Computed values

V$_{2}$AlC (space group P6$_{3}$/mmc), interstitial Fe
functional: r2SCAN
local magnetic moment on Fe: 1.96 μ_B
relaxation volume: 12.9 Å3
shortest Fe-Al interatomic distance: 2.17 angstrom
shortest Fe-V interatomic distance: 2.45 angstrom

Nb substituting for Al at the Σ5 (310)[001] symmetric tilt grain boundary in CsCl-type RhAl, substituting on the most open Al site, one solute atom per 0.84 nm²
functional: r2SCAN
remark: not checked against measurements
solute binding energy relative to a substitutional site in bulk RhAl, negative if bound: -1.13 eV

Co adatom on a freestanding 1T-phase HfS$_{2}$ monolayer
functional: dielectric-dependent range-separated hybrid r2SCAN
stable charge state at midgap Fermi level: 1 e
largest stable q (signed): 2 e
minimum stable defect charge q$_{min}$: -1 e

amorphous InGaZnO$_{4}$ bearing 6.9 OH groups per square nanometer, F atom (in a molecule with no bond to the surface; bonded to Xe; accepting an H bond from O; one of 2 alike) of intact adsorbed XeF2, at a coverage of 0.86/nm²
functional: PBEsol ΔSCF on r2SCAN+rVV10 geometries
remark: its lab check passed, but had no case like this; one small patch, and a learned potential made the glass; the surface is metastable, as it has a lower form; at best metastable, as a reacted form is lower; less sure, as electrons probably drifted into a level that the hole pulls down; a charge-transfer final state, so the main line may lie higher
F 1s BE (vs. E$_{vac}$ of the adsorbate-free surface, one-point calibration to experiment): 689.91 eV

zincite (ZnO), Tc substituting for Zn, charge +1, spin 2, about Cs symmetry, nucleus: Tc with 5 O at 2.05 to 2.19 Å, part of the defect and with the most spin
functional: DD-PBE0 on HSE06 geometries
remark: not checked against measurements
⁹⁹Tc quadrupole coupling χ = eQV_zz/h: -24.1 MHz

W substituting for Hf at the 180° domain wall on (100) in ferroelectric orthorhombic (Pca2_1) HfO$_{2}$, tetragonal pattern reversed, polar layers in register, charge +2, defect at (0, 0, 0) in the non-polar parent cell, one defect per 51 Å² of wall, wall moving with O crossing the cation plane
functional: r2SCAN on r2SCAN+rVV10 geometries
remark: not checked against measurements
intrinsic domain-wall motion barrier (no defect) for the same wall area: 0.090 eV

bare RuAl(110), ordered monolayer of the carboxylic acid C9H18O2 (R-COOH → RCOO* + ½ H2, R = octyl), 5.32 molecules per nm², 2 per cell
functional: r2SCAN+rVV10 on rev-vdW-DF2 geometries
remark: not checked against measurements; r2SCAN+rVV10's magnetism here may be an artefact
SAM formation energy per molecule vs the unfunctionalized surface and gas-phase precursor (negative if exothermic): -2.06 eV
substrate work function before coating: 4.81 eV

gaseous SiCl2(OSiH3), name: dichloro(siloxo)silicon
functional: G0W0@ωB97X-D3(BJ)//ωB97X-D3(BJ)
remark: not checked against measurements
binding energy of occupied level 1, counted from the highest, with levels of like energy grouped: 9.2 eV
binding energy of occupied level 2, counted from the highest, with levels of like energy grouped: 12.0 eV
binding energy of occupied level 3, counted from the highest, with levels of like energy grouped: 12.3 eV
binding energy of occupied level 4, counted from the highest, with levels of like energy grouped: 12.6 eV
binding energy of occupied level 5, counted from the highest, with levels of like energy grouped: 12.9 eV
binding energy of occupied level 6, counted from the highest, with levels of like energy grouped: 13.3 eV